Calculated properties

C5 Ru1 Se5 (space group C2/c), under 8 GPa by BEEF-vdW -> conduction-band effective mass 0.73 m_0
C18H12F4 (space group P-1) by rVV10 (remark: doubtful: the cell isn't fully relaxed) -> conduction-band effective mass 1.82 m_0
Ca1 O6 Se1 Si1 (space group P312) by PBEsol -> conduction-band effective mass 0.63 m_0
Pb5S2SeTe2 (space group I4mm) by PBEsol -> conduction-band effective mass 0.66 m_0
Ag1 Cd2 Sb1 Se4 (space group Cm) by r2SCAN (remark: doubtful) -> conduction-band effective mass 0.41 m_0
OsAsP (space group P2/m) by PBEsol -> conduction-band effective mass 0.79 m_0
stibnite Sb2S3 (space group Pnma), -0.75% biaxial strain in the (100) plane by rev-vdW-DF2 -> conduction-band effective mass 0.43 m_0
dry ice (carbon dioxide), under 3 GPa by LDA -> conduction-band effective mass 0.77 m_0
Cl6 Ga1 Sb1 (space group R-3) by PBEsol -> conduction-band effective mass 0.96 m_0
aluminum titanium oxide Al2Ti2O7 (space group Fd-3m) by r2SCAN -> conduction-band effective mass 0.45 m_0
CsOsF6 (cesium hexafluoroosmate(V)) (space group R-3m), uniaxial [1-100] strain of +1% by OFR2 (remark: doubtful) -> conduction-band effective mass 5.83 m_0
M-type LuTaO4 (space group C2/c), +2% biaxial strain in the (100) plane by PBEsol (remark: doubtful) -> conduction-band effective mass 1.49 m_0
SiO2 (silicon dioxide) (space group Cc), (001) biaxial strain, ε = +0.75% by HSE06 -> conduction-band effective mass 0.57 m_0; vs lab value: SiO2 (amorphous): electron mass = 0.5 m_e (film, tunnelling effective mass, thermally grown thin oxide, Fowler-Nordheim tunnelling)
Cl6 Cs1 I1 (space group R-3), (0001) biaxial strain, ε = -4.5% by TASK (remark: doubtful) -> conduction-band effective mass 1.94 m_0
NaGaSe2 (space group Ibam), on the lattice of AgGaSe2 by mTASK -> conduction-band effective mass 0.38 m_0
F3 O3 Se1 Tl3 (space group R3m) by r2SCAN -> conduction-band effective mass 0.53 m_0
NbF5 (space group P4/n), at 4.5 GPa by vdW-DF -> conduction-band effective mass 2.84 m_0
Cl4 Sb4 Se3 Te1 (space group P3m1), (0001) biaxial strain, ε = -0.8% by r²SCAN+D3(BJ) -> conduction-band effective mass 0.26 m_0
CaWO4 (calcium tungsten oxide) (space group I41/a), +3% biaxial strain in (100), no Poisson relaxation by PBEsol -> conduction-band effective mass 2.98 m_0
Al1 In1 Ir2 Mg2 Ti2 (space group P-4m2), (001) biaxial strain, ε = -1% by PBEsol (remark: doubtful) -> conduction-band effective mass 3.01 m_0
NaTlZn2P2 (space group P-3m1) by PBEsol -> conduction-band effective mass 0.31 m_0
rhodochrosite (manganese(II) carbonate) (space group R-3c), uniaxial [0001] strain of -1% by r2SCAN -> conduction-band effective mass 1.34 m_0
chalcopyrite CuGaS2 (space group I-42d), -3% uniaxial strain along [110] by PBEsol+D3 -> conduction-band effective mass 0.13 m_0; vs lab value: unstrained CuGaS2 (I-42d): electron mass = 0.13 m_e (phase-shift-difference)
SrPbH2O2ClBr (space group P3m1), -0.8% uniaxial strain along [11-20] by r2SCAN -> conduction-band effective mass 0.51 m_0
cubic CsPbBr3 (space group Pm-3m) by r2SCAN (remark: doubtful: differences from other cells or methods may come from unequal k-meshes, smearings or other settings) -> conduction-band effective mass 0.23 m_0
YSeF (yttrium fluoroselenide) (space group C2/m) by SCAN+rVV10 -> conduction-band effective mass 0.70 m_0
S2 Se1 Te1 Zn4 (space group P3m1), ε = +2% along [0001], all other strain components zero by GLLB-SC -> conduction-band effective mass 0.15 m_0
gold aluminum selenide AuAlSe2 (space group I-42d) by r2SCAN -> conduction-band effective mass 0.09 m_0
Cd4HfSiO8 (space group P2/m) by r2SCAN -> conduction-band effective mass 0.24 m_0
Be5 Cd3 S4 Se4 (space group P3m1), under 12 GPa by r²SCAN+D4 -> conduction-band effective mass 0.33 m_0
rhombohedral lanthanum aluminum oxide, sheared by +1.2% between the [1-100] and [11-20] axes by PBEsol -> conduction-band effective mass 0.63 m_0
SrWO4 (strontium tungstate) (space group P2/c), uniaxial [001] strain of +1.5% by mBEEF (remark: doubtful) -> conduction-band effective mass 3.01 m_0